Computed values

K2NaFeO3 (Cmme), F substituting for O (next to 1 Fe), 1 in 12 by r²SCAN => M_tot per cell 1 μB, max. atomic spin moment ms 3.679 μB
Hg4 S2 Se1 Te1 (I-42m), bismuth-on-tellurium substitution, 1 out of 4 by r2SCAN+rVV10 (remark: doubtful) => M_tot per cell 0.259 μB, max. atomic spin moment ms 0.096 μB
orthorhombic perovskite SrZrO3 (Pnma), bismuth-on-strontium substitution, 1 out of 8 by EV93 => M_tot per cell 0.997 μB, max. atomic spin moment ms 0.443 μB
TiSi5C6 (R3), In substituting for Ti, 1 in 4 by DFT-LDA => M_tot per cell 0.963 μB, max. atomic spin moment ms 0.190 μB
SrLa2ZrO6 (R3), neutral Sr-on-La antisite (site 1 of 2), 70-atom cell by GGA-PBEsol (remark: doubtful: the moment doesn't fit the electron count, so bands are partly filled on this k-mesh) => M_tot per cell 0.843 μB, max. atomic spin moment ms 0.044 μB
Al6 C3 N2 (R-3m), tellurium-on-nitrogen substitution, 1 out of 8 by r2SCAN+D4 (remark: doubtful) => M_tot per cell 0.125 μB, max. atomic spin moment ms 0.004 μB
Cl2 Si1 (Pnma), arsenic-on-silicon substitution, 1 out of 8 by rVV10 (remark: doubtful) => M_tot per cell 0.118 μB, max. atomic spin moment ms 0.014 μB
Ga4Al2PAs5 (Pm), neutral Ga vacancy (site 2 of 4), 24-atom cell by GGA-PBEsol (remark: doubtful) => M_tot per cell 0.170 μB, max. atomic spin moment ms 0.026 μB